Simulation summary

When barium silicofluoride [#225] (+4.5% equibiaxial strain in (001), other strain components zero) is calculated with GGA-PBEsol (remark: without LO-TO splitting), the highest phonon wavenumber at q = 0 (without LO–TO splitting) is 667 cm-1.
We ran GGA-PBEsol on Y3ScO [#221] (remark: without LO-TO splitting) and found that its highest phonon wavenumber at q = 0 (without LO–TO splitting) is 328 cm-1.
When Ca2Ag [#139] is calculated with GGA-PBEsol (remark: without LO-TO splitting), the highest phonon wavenumber at q = 0 (without LO–TO splitting) is 177 cm-1.
We ran PET-OMat-S (machine-learned potential) on SrMgTi2N4 [P4mm] (remark: without LO-TO splitting) and found that its highest phonon wavenumber at q = 0 (without LO–TO splitting) is 833 cm-1.
We ran CHGNet 0.3.0 (machine-learned potential) on hafnium monosulfide [#109] (remark: without LO-TO splitting) and found that its highest phonon wavenumber at q = 0 (without LO–TO splitting) is 265 cm-1.
When YZrCu2Ga2 [#187] is calculated with GGA-PBEsol (remark: without LO-TO splitting), the highest phonon wavenumber at q = 0 (without LO–TO splitting) is 237 cm-1.
When Hg2ZnSeTe2 [#44] (under uniaxial strain of -1.2% in the [100] direction) is calculated with Stillinger-Weber (force field) (remark: without LO-TO splitting), the highest phonon wavenumber at q = 0 (without LO–TO splitting) is 295 cm-1.
When Cs2SbOF5 [#107] (in the unit cell of Cs2BiOF5) is calculated with GGA-PBEsol (remark: without LO-TO splitting), the highest phonon wavenumber at q = 0 (without LO–TO splitting) is 769 cm-1.